Simulation summary

4H-SiC (space group No. 186), N_i-Cl_C complex, 4H polytype, charge -1, spin 1/2, on the hexagonal site of C, about Cs symmetry, nucleus: C with 4 Si at 1.85 to 1.89 Å, 4.27 Å from the atom with the most spin, mean of 2 alike by r²SCAN on HSE06 geometries → Voronoi spin population of the atom 0.010 electrons
diamond (C), Pt_C center, charge -2, spin 1, about C3v symmetry, nucleus: C with 3 C at 1.47 to 1.50 Å and 1 Pt at 1.89 Å, 1.89 Å from the atom with the most spin, mean of 3 alike by r²SCAN on HSE06 geometries (remark: the ground state is unsure) → Voronoi spin population of the atom 0.230 electrons
m-HfO2, Zr_Hf-Nb_Hf complex, charge 0, spin 1/2, about C1 symmetry, nucleus: Zr with 7 O at 2.04 to 2.27 Å, part of the defect, 3.92 Å from the atom with the most spin by r²SCAN on HSE06 geometries → Voronoi spin population of the atom 0.016 electrons
diamond cubic Si (space group No. 227), Au_Si-Al_Si complex, charge 0, spin 1, about C3v symmetry, nucleus: Si with 4 Si at 2.35 to 2.36 Å, 5.94 Å from the atom with the most spin, mean of 6 alike by DD-PBE0 on HSE06 geometries (remark: the ground state is unsure) → Voronoi spin population of the atom 0.031 electrons
ordered Hf0.5Zr0.5O2 (space group No. 7), Sr_Hf-C_O complex, polar orthorhombic phase, Hf and Zr in alternate (001) planes, charge +1, spin 1/2, on the O site with 2 Hf and 2 Zr at a mean 2.19 Å, about C1 symmetry, nucleus: O with 1 Hf at 2.06 Å, 2 Zr at 2.11 to 2.26 Å and 1 Sr at 2.45 Å, 2.78 Å from the atom with the most spin by r²SCAN on HSE06 geometries (remark: this charge is never the stable one) → Voronoi spin population of the atom 0.037 electrons
monoclinic ZrO2, H_i-La_Zr complex, charge -1, spin 1/2, about C1 symmetry, nucleus: Zr with 7 O at 2.09 to 2.27 Å, 3.32 Å from the atom with the most spin by PBEsol on HSE06 geometries (remark: this charge is never the stable one) → Voronoi spin population of the atom 0.126 electrons
A-type La2O3, Ni_La center, charge 0, spin 3/2, about C3v symmetry, nucleus: La with 7 O at 2.36 to 2.77 Å, 3.93 Å from the atom with the most spin, mean of 6 alike by HSE → Voronoi spin population of the atom 0.004 electrons, PAW-sphere p spin population of the atom 0.002 electrons, d-orbital spin population in the atom's PAW sphere 0.001 electrons, f-electron spin density integrated over the atomic PAW sphere 0.001 electrons